DFT results

compound  symmetry  functional  B$_{0}$ [GPa]
Ti$_{4}$Os$_{5}$Al  P4/mmm  r2SCAN meta-GGA  262